With CCSD(T)//ωB97X-D3(BJ), we obtain for electron-impact dissociative attachment of BFI2 gas forming BFI and I⁻ (remark: not checked against measurements) a 0 K thermochemical limit for the reaction of 0.38 eV.

With PBE0-D3(BJ)//ωB97X-D3(BJ), we obtain for the gas-phase dissociative electron attachment e⁻ + InH(NEtMe) → In(NEtMe)⁻ + H (remark: not checked against measurements) a 0 K thermochemical limit for the reaction of 0.85 eV.

Calculations on the gas-phase ion-pair formation e⁻ + MoCl(OEt) → MoCl⁻ + OEt⁺ (rearranged) + e⁻ with CCSD(T)//ωB97X-D3(BJ) (remark: not checked against measurements; a ground state's spin is unsure) yield a 0 K thermochemical limit for the reaction of 8.77 eV.

Calculations on the gas-phase dissociative electron attachment e⁻ + HNMe2 → NMe2 + H⁻ (parent molecule: dimethylamine) with PBE0-D3(BJ)//ωB97X-D3(BJ) (remark: not checked against measurements) yield a 0 K thermochemical limit for the reaction of 3.19 eV.

Calculations on the gas-phase dissociative ionization e⁻ + dmap → (CH3)2NCH2CHCH3⁺ (rearranged) + O + 2 e⁻ (parent molecule: 1-dimethylamino-2-propoxyl radical) with CCSD(T)//ωB97X-D3(BJ) (remark: not checked against measurements) yield a 0 K thermochemical limit for the reaction of 8.73 eV.

Calculations on the electron-induced dipolar dissociation of gaseous TaHF into H⁻ and TaF⁺ with PBE0-D3(BJ)//ωB97X-D3(BJ) (remark: not checked against measurements; a ground state's spin is unsure) yield a 0 K thermochemical limit for the reaction of 9.78 eV.

Calculations on the electron-induced dipolar dissociation of gaseous ReO3 into O⁻ and ReO2⁺ with CCSD(T)//ωB97X-D3(BJ) (remark: not checked against measurements; some of this molecule's thresholds have a large triples correction; a ground state's spin is unsure) yield a 0 K thermochemical limit for the reaction of 14.30 eV.

With PBE0-D3(BJ)//ωB97X-D3(BJ), we obtain for the electron-induced dipolar dissociation of gaseous ReCl4 into Cl⁻ and ReCl3⁺ (remark: not checked against measurements) a 0 K thermochemical limit for the reaction of 7.95 eV.

Calculations on the gas-phase ion-pair formation e⁻ + BCl2(OSiMe3) → BCl(OSiMe3)⁺ + Cl⁻ + e⁻ with B2GP-PLYP-D3(BJ)//ωB97X-D3(BJ) (remark: not checked against measurements) yield a 0 K thermochemical limit for the reaction of 7.43 eV.

Calculations on the gas-phase dissociative ionization e⁻ + SiMe3(vinyl) → SiMe2(vinyl) + CH3⁺ + 2 e⁻ with ωB97M-V//ωB97X-D3(BJ) (remark: not checked against measurements) yield a 0 K thermochemical limit for the reaction of 13.68 eV.

Calculations on electron-impact dissociative attachment of SnHCl2 gas forming SnCl2 and H⁻ with CCSD(T)//ωB97X-D3(BJ) (remark: not checked against measurements) yield a 0 K thermochemical limit for the reaction of 0.28 eV.

With ωB97M-V//ωB97X-D3(BJ), we obtain for the gas-phase electron-impact dissociative ionization e + TaOCl → TaCl⁺ + O + 2e (remark: not checked against measurements; a ground state's spin is unsure; spin-contaminated; lacks the spin-orbit correction) a 0 K thermochemical limit for the reaction of 15.28 eV.

Calculations on the gas-phase ion-pair formation e⁻ + HfF2Cl → HfF2⁺ + Cl⁻ + e⁻ with CCSD(T)//ωB97X-D3(BJ) (remark: not checked against measurements) yield a 0 K thermochemical limit for the reaction of 9.24 eV.

With PBE0-D3(BJ)//ωB97X-D3(BJ), we obtain for the gas-phase dissociative electron attachment e⁻ + La(SMe)3 → La(SMe)2⁻ (rearranged) + SMe (remark: not checked against measurements) a 0 K thermochemical limit for the reaction of 2.96 eV.

With PBE0-D3(BJ)//ωB97X-D3(BJ), we obtain for the gas-phase dissociative electron attachment e⁻ + ScH(OMe)2 → ScH(OMe)⁻ + OCH3 (remark: not checked against measurements) a 0 K thermochemical limit for the reaction of 4.20 eV.

With PBE0-D3(BJ)//ωB97X-D3(BJ), we obtain for the gas-phase dissociative electron attachment e⁻ + toluene → C7H7⁻ (SMILES Cc1[c]cccc1) + H (remark: not checked against measurements) a 0 K thermochemical limit for the reaction of 3.72 eV.